Relaxed structures from a DFT study of Zn on Si's site at the 30° Shockley partial in Si (Fd-3m)

They can include metastable forms and reference structures, such as a clean host or a free molecule. Learned potentials proposed many of the starting structures, and made any amorphous part.

The defect in the dipole's cell (Si575Zn, charge -2), relaxed in r2SCAN:
576
Lattice="20.5541 -18.8822 0.9265 19.5229 18.8822 -0.7957 0 0 15.3992" pbc="T T T"
Si 11.992 9.034 -0.318
Si 27.568 9.823 -0.266
Si 16.501 5.889 -0.151
Si 25.388 6.665 -0.175
Si 25.364 9.015 -0.183
Si 14.234 9.813 -0.201
Si 14.258 12.18 -0.182
Si 16.553 3.532 -0.085
Si 23.233 3.526 -0.07
Si 23.177 5.879 -0.123
Si 18.727 6.667 -0.122
Si 18.707 9.024 -0.138
Si 20.932 9.806 -0.133
Si 20.939 12.163 -0.105
Si 23.159 12.948 -0.131
Si 16.5 12.958 -0.115
Si 23.195 15.305 -0.066
Si 21.024 2.74 -0.045
Si 16.559 15.318 -0.047
Si 18.803 16.107 -0.015
Si 12.38 -0.411 0.139
Si 18.917 -0.398 0.082
Si 14.552 0.389 0.067
Si 21.123 0.385 0.061
Si 12.422 -2.779 0.265
Si 25.755 -2.747 0.254
Si 28.086 -6.66 0.404
Si 10.288 -6.037 0.434
Si 10.284 -3.729 0.435
Si 30.317 -3.447 0.44
Si 30.322 -5.833 0.509
Si 8.047 -6.728 0.554
Si 5.878 -2.772 0.67
Si 32.59 -2.712 0.82
Si 5.955 -0.391 0.847
Si 3.792 0.41 0.939
Si 39.565 -0.408 1.071
Si 37.377 0.394 1.115
Si 32.814 -0.365 1.247
Si 4.064 2.765 1.162
Si 6.332 3.531 1.243
Si 6.377 5.896 1.319
Si 33.112 3.596 1.423
Si 33.128 5.937 1.474
Si 8.626 6.651 1.519
Si 30.894 2.882 1.642
Si 28.695 6.733 1.618
Si 28.682 9.065 1.64
Si 10.876 9.844 1.582
Si 9.188 -0.624 1.715
Si 10.951 2.695 1.68
Si 13.137 5.882 1.681
Si 26.505 5.893 1.744
Si 15.357 9.03 1.737
Si 13.175 3.518 1.762
Si 26.554 3.538 1.789
Si 19.844 5.88 1.812
Si 15.369 6.668 1.759
Si 22.062 6.662 1.802
Si 22.038 9.015 1.789
Si 17.59 9.811 1.784
Si 24.255 9.797 1.751
Si 24.254 12.147 1.776
Si 17.606 12.171 1.812
Si 19.838 12.953 1.83
Si 17.682 2.743 1.863
Si 24.353 2.744 1.859
Si 19.9 3.525 1.869
Si 19.89 15.311 1.901
Si 22.116 16.106 1.884
Si 15.596 -0.4 2.041
Si 22.262 -0.4 1.988
Si 28.816 -0.375 1.95
Si 11.247 0.369 2.036
Si 17.801 0.39 2.003
Si 24.462 0.388 1.954
Si 17.962 -16.118 2.092
Si 20.187 -15.321 2.078
Si 20.238 -12.963 2.15
Si 20.177 -3.536 2.115
Si 15.725 -2.754 2.128
Si 22.393 -2.754 2.121
Si 15.816 -12.164 2.202
Si 22.467 -12.178 2.168
Si 15.818 -9.814 2.229
Si 22.486 -9.819 2.197
Si 18.034 -9.029 2.192
Si 24.718 -9.038 2.245
Si 18.013 -6.676 2.18
Si 24.709 -6.676 2.224
Si 13.569 -5.906 2.242
Si 20.23 -5.891 2.17
Si 13.527 -3.553 2.192
Si 26.902 -3.522 2.222
Si 30.884 0.618 2.249
Si 11.386 -9.066 2.349
Si 26.94 -5.886 2.303
Si 9.17 -2.884 2.327
Si 29.128 -2.701 2.304
Si 29.2 -9.849 2.404
Si 11.374 -6.729 2.371
Si 31.449 -6.657 2.465
Si 6.942 -5.955 2.499
Si 6.961 -3.617 2.545
Si 33.699 -5.899 2.659
Si 33.739 -3.533 2.727
Si 7.26 0.366 2.696
Si 36.011 -2.771 2.813
Si 2.728 -0.407 2.86
Si 0.541 0.397 2.91
Si 36.291 -0.415 3.028
Si 34.119 0.38 3.102
Si 7.478 2.707 3.151
Si 34.193 2.761 3.302
Si 32.026 6.709 3.422
Si 9.748 3.435 3.536
Si 29.796 3.714 3.546
Si 9.753 5.827 3.478
Si 29.783 6.024 3.547
Si 11.993 9.032 3.535
Si 11.989 6.651 3.579
Si 14.232 9.816 3.649
Si 27.578 9.82 3.589
Si 14.319 2.737 3.729
Si 27.654 2.768 3.722
Si 16.496 5.883 3.7
Si 23.182 5.882 3.727
Si 18.723 6.665 3.729
Si 25.393 6.672 3.676
Si 18.706 9.023 3.712
Si 25.367 9.023 3.667
Si 20.932 9.807 3.717
Si 14.251 12.186 3.672
Si 20.945 12.164 3.743
Si 23.168 12.95 3.717
Si 16.495 12.957 3.739
Si 21.028 2.742 3.804
Si 16.546 3.525 3.768
Si 23.237 3.527 3.78
Si 16.546 15.317 3.814
Si 23.217 15.308 3.78
Si 18.788 16.107 3.838
Si 18.949 -0.396 3.922
Si 25.525 -0.395 3.923
Si 14.438 0.387 3.949
Si 21.15 0.388 3.905
Si 27.702 0.398 3.858
Si 21.276 -16.116 3.995
Si 16.879 -15.32 4.042
Si 23.517 -15.32 4.021
Si 19.053 -2.75 4.028
Si 12.226 -0.428 4.046
Si 16.913 -12.963 4.109
Si 23.575 -12.961 4.095
Si 19.132 -12.175 4.084
Si 19.143 -9.818 4.114
Si 21.366 -9.033 4.119
Si 21.349 -6.676 4.104
Si 16.9 -5.894 4.105
Si 23.575 -5.896 4.133
Si 16.847 -3.541 4.053
Si 23.526 -3.539 4.069
Si 12.415 -2.774 4.123
Si 25.747 -2.744 4.111
Si 25.817 -12.185 4.161
Si 12.506 -9.841 4.244
Si 25.844 -9.817 4.184
Si 14.71 -9.033 4.164
Si 14.69 -6.683 4.155
Si 28.084 -9.035 4.301
Si 28.093 -6.655 4.255
Si 10.243 -5.915 4.293
Si 10.225 -3.554 4.3
Si 30.342 -3.446 4.293
Si 8.042 -6.719 4.41
Si 30.332 -5.835 4.353
Si 5.92 -2.79 4.513
Si 6.139 -0.429 4.635
Si 32.631 -2.731 4.655
Si 3.934 0.392 4.743
Si 30.936 0.614 4.713
Si 39.501 -0.406 4.949
Si 32.995 -0.398 5.009
Si 37.309 0.393 5.01
Si 4.084 2.757 5.002
Si 6.346 3.522 5.076
Si 6.386 5.891 5.16
Si 33.133 3.604 5.256
Si 33.135 5.942 5.325
Si 30.929 2.865 5.382
Si 8.631 6.65 5.364
Si 10.875 9.848 5.432
Si 10.923 2.682 5.545
Si 13.127 5.871 5.535
Si 28.696 6.725 5.509
Si 28.683 9.061 5.505
Si 13.159 3.503 5.617
Si 26.5 5.895 5.599
Si 15.362 6.661 5.609
Si 15.356 9.024 5.584
Si 22.037 9.015 5.638
Si 17.589 9.806 5.633
Si 24.253 9.796 5.603
Si 24.249 12.145 5.632
Si 28.992 -0.35 5.714
Si 17.686 2.745 5.711
Si 24.348 2.744 5.715
Si 19.903 3.527 5.719
Si 26.548 3.542 5.651
Si 19.846 5.881 5.66
Si 22.063 6.662 5.651
Si 17.609 12.166 5.66
Si 19.84 12.952 5.676
Si 19.894 15.311 5.744
Si 22.123 16.108 5.723
Si 15.629 -0.401 5.848
Si 17.824 0.392 5.827
Si 24.44 0.389 5.842
Si 20.18 -15.32 5.934
Si 22.244 -0.401 5.857
Si 17.952 -16.118 5.953
Si 20.233 -12.962 6.003
Si 15.822 -12.16 6.05
Si 22.463 -12.173 6.02
Si 22.486 -9.813 6.048
Si 18.035 -9.028 6.044
Si 18.012 -6.675 6.033
Si 20.228 -5.891 6.023
Si 13.533 -3.558 6.041
Si 20.174 -3.536 5.966
Si 15.729 -2.755 5.97
Si 22.389 -2.754 5.974
Si 11.09 0.349 5.987
Si 15.82 -9.811 6.08
Si 24.72 -9.03 6.097
Si 24.717 -6.666 6.073
Si 13.574 -5.91 6.085
Si 26.921 -3.503 6.071
Si 29.161 -2.684 6.148
Si 11.386 -9.071 6.174
Si 11.377 -6.734 6.171
Si 26.951 -5.872 6.151
Si 29.202 -9.849 6.253
Si 31.444 -6.651 6.322
Si 9.144 -2.873 6.306
Si 6.933 -5.954 6.357
Si 6.942 -3.618 6.426
Si 33.693 -5.895 6.518
Si 33.729 -3.527 6.603
Si 35.995 -2.764 6.675
Si 2.785 -0.405 6.652
Si 0.594 0.397 6.715
Si 7.094 0.395 6.651
Si 36.172 -0.4 6.92
Si 9.143 -0.621 6.963
Si 33.967 0.41 7.02
Si 7.449 2.726 7.021
Si 34.157 2.774 7.169
Si 9.746 5.833 7.332
Si 32.026 6.709 7.275
Si 9.733 3.444 7.393
Si 29.86 3.549 7.394
Si 29.824 5.906 7.386
Si 11.984 6.654 7.43
Si 11.991 9.034 7.384
Si 27.566 9.827 7.436
Si 25.388 6.665 7.532
Si 25.363 9.015 7.518
Si 14.234 9.81 7.496
Si 14.257 12.176 7.518
Si 14.332 2.737 7.575
Si 27.669 2.76 7.567
Si 16.552 3.533 7.616
Si 23.234 3.527 7.636
Si 16.5 5.89 7.55
Si 23.176 5.88 7.578
Si 18.727 6.668 7.579
Si 18.706 9.025 7.563
Si 20.931 9.807 7.568
Si 20.937 12.164 7.596
Si 23.158 12.949 7.57
Si 16.499 12.956 7.585
Si 23.193 15.306 7.635
Si 25.636 -0.388 7.737
Si 27.854 0.411 7.663
Si 21.024 2.739 7.656
Si 16.554 15.316 7.662
Si 18.799 16.108 7.682
Si 21.287 -16.116 7.839
Si 12.379 -0.411 7.84
Si 18.914 -0.398 7.782
Si 14.55 0.389 7.769
Si 21.119 0.385 7.765
Si 16.858 -15.323 7.899
Si 23.527 -15.323 7.861
Si 23.58 -12.963 7.939
Si 19.127 -12.176 7.937
Si 16.84 -3.538 7.904
Si 23.535 -3.531 7.914
Si 19.048 -2.751 7.88
Si 16.905 -12.965 7.963
Si 25.823 -12.19 8.005
Si 19.144 -9.819 7.964
Si 25.846 -9.821 8.031
Si 14.704 -9.037 8.015
Si 21.368 -9.032 7.969
Si 14.681 -6.687 8.008
Si 21.355 -6.674 7.953
Si 16.891 -5.893 7.957
Si 23.581 -5.889 7.982
Si 12.422 -2.779 7.965
Si 25.759 -2.739 7.959
Si 12.491 -9.826 8.094
Si 28.084 -9.034 8.15
Si 28.09 -6.652 8.107
Si 10.287 -6.037 8.135
Si 10.284 -3.728 8.136
Si 30.325 -5.825 8.209
Si 30.332 -3.433 8.16
Si 8.046 -6.725 8.254
Si 5.876 -2.771 8.372
Si 32.607 -2.708 8.528
Si 5.953 -0.39 8.549
Si 3.788 0.41 8.64
Si 39.564 -0.406 8.759
Si 37.377 0.394 8.811
Si 32.828 -0.364 8.939
Si 4.062 2.765 8.862
Si 6.331 3.532 8.942
Si 6.376 5.896 9.019
Si 33.104 3.592 9.138
Si 33.128 5.931 9.18
Si 8.625 6.652 9.218
Si 28.702 6.719 9.313
Si 28.685 9.054 9.329
Si 10.874 9.85 9.281
Si 9.187 -0.624 9.417
Si 10.95 2.695 9.38
Si 30.903 2.839 9.353
Si 13.136 5.882 9.381
Si 26.512 5.885 9.443
Si 15.356 9.033 9.438
Si 13.174 3.519 9.462
Si 26.568 3.529 9.51
Si 19.845 5.88 9.512
Si 15.368 6.671 9.459
Si 22.063 6.662 9.504
Si 22.039 9.015 9.489
Si 17.589 9.812 9.484
Si 24.255 9.797 9.452
Si 24.253 12.147 9.476
Si 17.603 12.172 9.514
Si 19.834 12.955 9.53
Si 17.682 2.744 9.564
Si 24.363 2.741 9.559
Si 19.901 3.525 9.57
Si 19.884 15.313 9.602
Si 22.111 16.107 9.584
Si 15.598 -0.4 9.742
Si 22.279 -0.399 9.679
Si 28.871 -0.357 9.66
Si 11.246 0.368 9.737
Si 17.803 0.391 9.704
Si 24.485 0.386 9.652
Si 17.957 -16.118 9.799
Si 20.183 -15.321 9.778
Si 20.181 -3.535 9.813
Si 15.725 -2.754 9.828
Si 22.398 -2.752 9.821
Si 20.237 -12.963 9.85
Si 15.814 -12.164 9.904
Si 22.467 -12.178 9.867
Si 15.819 -9.815 9.929
Si 22.486 -9.818 9.896
Si 18.034 -9.029 9.892
Si 24.718 -9.035 9.944
Si 18.015 -6.675 9.879
Si 24.712 -6.673 9.923
Si 13.569 -5.907 9.942
Si 20.231 -5.89 9.869
Si 13.527 -3.554 9.891
Si 26.911 -3.512 9.922
Si 11.387 -9.069 10.049
Si 26.942 -5.878 10.004
Si 9.17 -2.885 10.027
Si 29.13 -2.685 10.014
Si 30.944 0.595 9.967
Si 29.2 -9.848 10.104
Si 11.375 -6.731 10.07
Si 31.445 -6.648 10.172
Si 6.942 -5.956 10.2
Si 6.96 -3.617 10.246
Si 33.699 -5.902 10.356
Si 33.74 -3.542 10.439
Si 7.258 0.367 10.397
Si 36.006 -2.764 10.518
Si 2.717 -0.405 10.559
Si 0.527 0.397 10.611
Si 36.295 -0.41 10.72
Si 34.128 0.366 10.809
Si 7.477 2.708 10.85
Si 34.175 2.749 11.022
Si 32.023 6.706 11.126
Si 9.748 3.436 11.236
Si 9.753 5.828 11.177
Si 29.785 6.001 11.238
Si 11.991 9.036 11.234
Si 29.824 3.694 11.271
Si 11.988 6.654 11.279
Si 27.583 9.809 11.285
Si 14.319 2.737 11.428
Si 27.684 2.744 11.43
Si 16.496 5.884 11.4
Si 23.187 5.879 11.425
Si 18.723 6.666 11.428
Si 25.4 6.668 11.375
Si 18.706 9.024 11.411
Si 25.37 9.019 11.365
Si 14.23 9.821 11.351
Si 20.931 9.807 11.416
Si 14.247 12.19 11.376
Si 20.944 12.165 11.443
Si 16.491 12.96 11.441
Si 23.167 12.95 11.417
Si 21.033 2.741 11.503
Si 16.546 3.526 11.467
Si 23.243 3.524 11.48
Si 16.541 15.321 11.518
Si 23.215 15.309 11.479
Si 18.783 16.109 11.541
Si 18.959 -0.395 11.62
Si 25.561 -0.39 11.615
Si 14.44 0.386 11.649
Si 21.164 0.387 11.6
Si 27.756 0.375 11.597
Si 21.272 -16.116 11.695
Si 16.859 -15.323 11.746
Si 23.514 -15.322 11.72
Si 19.057 -2.75 11.727
Si 12.227 -0.429 11.746
Si 16.912 -12.965 11.811
Si 23.573 -12.962 11.795
Si 19.13 -12.176 11.784
Si 19.143 -9.818 11.813
Si 21.366 -9.034 11.818
Si 21.351 -6.676 11.802
Si 16.902 -5.893 11.805
Si 23.575 -5.895 11.832
Si 16.85 -3.54 11.752
Si 23.534 -3.537 11.767
Si 12.415 -2.775 11.822
Si 25.752 -2.742 11.814
Si 25.816 -12.186 11.86
Si 12.507 -9.845 11.943
Si 25.843 -9.818 11.883
Si 14.71 -9.033 11.864
Si 14.692 -6.683 11.854
Si 28.082 -9.033 12
Si 28.093 -6.654 11.956
Si 10.244 -5.917 11.992
Si 10.225 -3.556 11.999
Si 30.341 -3.423 12.004
Si 8.045 -6.727 12.107
Si 30.325 -5.814 12.055
Si 5.918 -2.791 12.213
Si 6.133 -0.429 12.335
Si 32.639 -2.72 12.355
Si 3.926 0.392 12.443
Zn 30.927 0.582 12.464
Si 33.007 -0.423 12.687
Si 39.487 -0.404 12.656
Si 37.293 0.391 12.718
Si 4.082 2.757 12.701
Si 6.345 3.522 12.776
Si 6.385 5.89 12.86
Si 33.097 3.619 12.961
Si 33.148 5.946 13.024
Si 30.925 2.834 13.111
Si 8.63 6.651 13.063
Si 10.874 9.852 13.13
Si 10.923 2.682 13.245
Si 13.127 5.872 13.234
Si 28.703 6.715 13.203
Si 28.687 9.05 13.203
Si 13.159 3.503 13.316
Si 26.557 3.535 13.342
Si 26.506 5.889 13.297
Si 15.362 6.663 13.309
Si 22.066 6.661 13.348
Si 15.355 9.026 13.284
Si 22.038 9.014 13.336
Si 17.589 9.807 13.333
Si 24.255 9.794 13.3
Si 24.25 12.143 13.329
Si 17.688 2.745 13.409
Si 24.356 2.741 13.414
Si 19.904 3.526 13.416
Si 19.848 5.881 13.359
Si 17.608 12.168 13.358
Si 19.84 12.953 13.376
Si 19.893 15.312 13.443
Si 22.122 16.108 13.424
Si 15.633 -0.401 13.546
Si 29.017 -0.365 13.482
Si 17.829 0.392 13.524
Si 24.456 0.386 13.532
Si 20.172 -15.323 13.634
Si 22.257 -0.399 13.555
Si 17.944 -16.121 13.652
Si 20.229 -12.966 13.702
Si 22.458 -12.179 13.72
Si 15.826 -12.147 13.748
Si 22.48 -9.821 13.747
Si 18.04 -9.021 13.743
Si 18.017 -6.67 13.733
Si 20.232 -5.888 13.722
Si 13.534 -3.558 13.74
Si 20.18 -3.534 13.665
Si 15.731 -2.755 13.669
Si 22.395 -2.752 13.671
Si 11.09 0.349 13.686
Si 15.827 -9.803 13.779
Si 24.711 -9.042 13.796
Si 24.705 -6.683 13.772
Si 13.575 -5.911 13.784
Si 26.933 -5.893 13.85
Si 26.912 -3.534 13.772
Si 11.387 -9.073 13.872
Si 11.378 -6.736 13.871
Si 29.12 -2.692 13.854
Si 29.201 -9.848 13.951
Si 31.441 -6.647 14.016
Si 9.144 -2.874 14.005
Si 6.936 -5.959 14.054
Si 6.943 -3.622 14.124
Si 33.688 -5.887 14.224
Si 33.725 -3.518 14.292
Si 7.094 0.395 14.349
Si 35.987 -2.757 14.377
Si 2.78 -0.404 14.355
Si 0.587 0.397 14.418
Si 36.156 -0.397 14.641
Si 9.143 -0.621 14.659
Si 33.945 0.401 14.693
Si 7.449 2.726 14.72
Si 34.147 2.768 14.848
Si 9.746 5.833 15.031
Si 32.025 6.712 14.967
Si 9.733 3.445 15.092
Si 29.851 3.572 15.069
Si 29.818 5.918 15.103
Si 11.985 6.654 15.129
Si 27.818 0.398 15.342
Si 14.332 2.737 15.274
Si 27.671 2.754 15.264
Si 21.286 -16.116 15.537
Si 25.616 -0.393 15.455
Si 16.848 -15.326 15.597
Si 23.526 -15.324 15.561
Si 23.579 -12.965 15.638
Si 19.125 -12.178 15.636
Si 16.841 -3.537 15.604
Si 23.531 -3.536 15.617
Si 19.05 -2.751 15.578
Si 16.903 -12.966 15.659
Si 25.821 -12.193 15.705
Si 19.143 -9.82 15.664
Si 25.843 -9.824 15.73
Si 14.705 -9.035 15.714
Si 21.366 -9.034 15.669
Si 14.682 -6.685 15.708
Si 21.353 -6.676 15.653
Si 16.892 -5.892 15.656
Si 23.578 -5.895 15.681
Si 12.492 -9.825 15.794
Si 28.082 -9.039 15.85
